Computed values

At the DFT-r2SCAN level, Rh substituted at the Ta position in non-crystalline Ta<sub>50</sub>N<sub>32</sub>O<sub>18</sub> (averaged over the different sites) (remark: not checked against measurements; a learned potential made the glass; only 2 sites gave a value; sites were chosen for an easy hop of the host's atom) shows an impurity–vacancy binding energy with a neighboring V_Ta (positive values mean attraction) of -0.73 eV.